AgInSe2 in P3m1, (11-20) surface, 4.3 Å film by PBEsol → ionisation energy 5.68 eV
Ge2Th(001) in Cmcm, No. 63, 7.9 Å thin film by r²SCAN → mean nearest-neighbour (NN) spacing 2.720 Å, geometric slab thickness excluding atomic radii 5.999 Å, smallest interatomic separation 2.512 Å
PbPdRuZn in P4mm, No. 99 by r²SCAN+SOC (remark: doubtful: it includes the strain energy of another functional's geometry) → heat of formation 0.03 eV/atom
α′-Ag3In, neutral Ag-on-In antisite, 32-atom simulation cell, Ag-rich chemical potentials by r²SCAN (remark: doubtful) → defect formation enthalpy ΔHf -0.21 eV
NbS4Se4W3 in R3m, No. 160 by PBE+D3(BJ) → mean atomic volume 18.6 Å3/atom
L12 Ni3Pd in Pm-3m, No. 221 by PBE (remark: doubtful: it includes the strain energy of another functional's geometry) → ΔH_mix from the Fm-3m end members Ni and Pd 29.58 meV/atom
Cd2Mg4SSe2Te3 in Cm, No. 8 by PET-OMAD-S (machine-learned potential) → B0 42 GPa
S7SeSn4 in R3m, No. 160, Ga-on-Sn substitution (next to 6 S), 1 in every 8 substituted by PBEsol (remark: doubtful) → total spin moment per cell 0.409 μ_B, max. atomic spin moment ms 0.055 μ_B
MnP-type GeNi by PBE → heat of formation -0.31 eV/atom
BaPbH6 in R-3m, (11-20) surface, 10.9 Å film by PBE+D3(BJ) → ionisation energy 4.69 eV
ScNbSiGe in Pmc21, (010) surface, 15.5 Å film by PBEsol → DOS within ~0.2 eV of EF 0.578 states/eV per atom
Si2GeP3, sheet by PBEsol (remark: doubtful: the result may have an error that comes from the set-up or the analysis) → ionisation energy 5.76 eV
AgInS2(010) in Pna2_1, No. 33, 8.2 Å thin film by MACE-MPA-0 (machine-learned potential) → surface energy 0.31 J m-2
O4RuW, (010)-oriented film, thickness ≈ 14 Å, indexed as {110} in the underlying tetragonal cell, Se substituted for the outermost O by PBE → DOS within ~0.2 eV of EF 0.444 states/eV per atom
Pb2CaWO6 in I4/m by PBE (remark: doubtful) → electron band mass 0.86 m₀
ScInN2 in Pmmn, (010) surface, 4.6 Å film by PET-MAD-S 1.6 (machine-learned potential) → surface energy 1.08 J m-2